Calculated properties

Within MACE-MPA-0 (machine-learned potential), tetragonal intermetallic La2CoGa10 (space group I4/mmm) (remark: without LO-TO splitting) is found to have a top zone-centre optical mode of 245 cm⁻¹.
Within PET-MAD-S 1.6 (machine-learned potential), trigonal intermetallic Mg7Bi2 (space group P-31m) (remark: without LO-TO splitting) is found to have a top zone-centre optical mode of 255 cm⁻¹.
Within PBEsol, cubic intermetallic Ca8Ir (space group Fm-3m) (remark: without LO-TO splitting) is found to have a top zone-centre optical mode of 228 cm⁻¹.
Within MACE-MPA-0 (machine-learned potential), monoclinic La2Nb2O7 (lanthanum niobium oxide) (space group C2/m) (remark: without LO-TO splitting) is found to have a top zone-centre optical mode of 522 cm⁻¹.